Calculated properties

RPBE run on Al substituting for Ni at the (011) twin boundary in MnP-type NiSi, 1.51 solute atoms per nm² (remark: not checked against measurements) finished: segregation energy at the most favorable site relative to the corresponding bulk NiSi site, negative if segregating = -0.58 eV
r2SCAN+rVV10 with HSE06 band edges run on 3R-moly disulfide, Mo-site Ru, under the most favourable growth conditions for the dopant, Δμ_Ru = -2.21 eV and Δμ_Mo = -2.97 eV relative to the elemental phases (remark: not checked against measurements) finished: formation energy in the +2 charge state with the Fermi level at the valence band maximum = 1.72 eV, formation energy in the +1 charge state with the Fermi level at the valence band maximum = 1.73 eV, formation energy in the 0 charge state with the Fermi level at the valence band maximum = 2.26 eV, formation energy in the -3 charge state with the Fermi level at the valence band maximum = 7.18 eV, defect formation energy at mid-gap = 2.26 eV
r2SCAN + a Boltzmann size-effect model run on NiAs-type NiBi (P63/mmc), (10-10) top surface, current in that plane and perpendicular to [-12-10], single crystal with fully diffuse surfaces (remark: not checked against measurements; its bulk resistivity comes from a calculation that missed its lab check) finished: film resistivity ρ at t = 5 nm, T = 295 K = 23.8 uOhm cm, film resistivity ρ at t = 10 nm, T = 295 K = 18.5 uOhm cm, film resistivity ρ at t = 20 nm, T = 295 K = 15.3 uOhm cm
ωB97M-V//ωB97X-D3(BJ) run on the gas-phase dissociative ionization e⁻ + FeCl2(CO)2 → FeCl2(CO)⁺ + CO + 2 e⁻ (remark: not checked against measurements) finished: thermochemical threshold E_th(0 K) = 10.15 eV
PBEsol ΔSCF on r2SCAN+rVV10 geometries run on bare amorphous InGaZnO4, C atom (in C9H17N2Zr; bonded to 3 H and N; one of 4 alike) of reacted ZrCp(NMe2)3 (split into C9H17N2Zr (on O and Zn) and C2H6N (on Ga)), coverage 0.86 per nm² (remark: its lab check passed, but had no case like this; one small patch, and a learned potential made the glass; other products may be lower) finished: E_B(C 1s) (adsorbate-free surface E_vac = 0, calibrated to one experimental line) = 291.45 eV
rev-vdW-DF2 run on the reaction AlFI* → AlI* + F* on Al/Rh-terminated RhAl(110) (remark: this method puts whole depositions too far uphill; a pose with a barely broken bond is lower) finished: reaction energy with each species adsorbed separately = 0.77 eV
HSE06-D3(BJ)//r2SCAN+rVV10 with a ωB97M-V cluster correction run on Si(111) surface covered with adsorbed chlorine, reaction SiCl2(g) + Cl* → SiCl3* (insertion in a surface bond) at a surface Si atom, A = 1.15 nm² per surface cell (remark: not checked against measurements) finished: ΔE‡ (from the adsorbed state) = 1.11 eV, apparent activation energy (TS relative to the separated reactants) = 0.77 eV, backward reaction barrier = 1.45 eV, max(E_j − E_i) over all states i and later states j of the reaction path = 1.11 eV
B3LYP-D4/C-PCM run on aqueous reaction SiF3-NHSiH3 + NH2O⁻ (Si–N scission, SiN_x cluster model), with 3 extra explicit water molecules and 1 M etchant, via an associative route (remark: this method missed its lab check; ωB97M-V's Si-N barriers are far below those from measured etch rates) finished: Gibbs free energy increase at 25 °C between the two points that define the ωB97M-V barrier = 44.6 kJ mol⁻¹